First-principles data

r2SCAN run on SrGd2O4 (Pnma), interstitial Se finished: interstitial selenium binding energy = -3.46 eV, change in cell volume induced by one extra selenium atom = 36.6 Å3, Δμ_tot of the cell upon incorporation of a single Se atom = 0.00 μ_B
r2SCAN run on Pt9Zn2Sb (P4/mmm), interstitial Se (remark: with the framework broken) finished: interstitial selenium binding energy = -2.87 eV